| Compound | Symmetry | Method | Calculated band gap [eV] |
|---|---|---|---|
| AlGa2Sc3N6 | P3m1 | GW (G0W0 from PBE) | 3.46 |